quartz-type GeO₂, F substitutional on O paired with an Al substitutional on Ge, charge +1, spin 1/2, about C1 symmetry, nucleus: Ge with 4 O at 1.72 to 1.84 Å, 1.84 Å from the atom with the most spin by PBEsol on HSE06 geometries (remark: HSE06, which gave the structure, may spread the hole too far; the isotropic part lacks core polarization) → isotropic ⁷³Ge hyperfine coupling a 9.38 MHz, axial ⁷³Ge hyperfine coupling b (A∥ = a + 2b) 0.24 MHz
Ge, substitutional Mn impurity, at the measured lattice, charge -1, spin 2, about Cs symmetry, nucleus: Ge with 3 Ge at 2.42 to 2.46 Å and 1 Mn at 2.46 Å, 2.46 Å from the atom with the most spin, mean of 2 alike by r2SCAN on HSE06 geometries (remark: the isotropic part lacks core polarization) → isotropic ⁷³Ge hyperfine coupling a 5.16 MHz, axial ⁷³Ge hyperfine coupling b (A∥ = a + 2b) 0.65 MHz